- (101) surface of α-cristobalite SiO2 with 4.9 Q³ silanols/nm², band of the bend of OH bonded to Hf and Si (one mode per cell) at the reacting site after the step Hf-O-H* + GaMe3 → Hf-O-GaMe2* + CH4 (earlier: HfCl4 binds at O-H and loses Cl as HCl, then H2O replaces the grafted group's Cl with OH, releasing HCl (three times)), cell area 1.6 nm²: r2SCAN+rVV10 (remark: such values missed their lab check in r2SCAN+rVV10; the product may have lower forms) harmonic vibrational frequency 992 cm⁻¹